When GeCl4 (P21/c) is calculated with HSE, the calculated min. direct gap is 5.71 eV.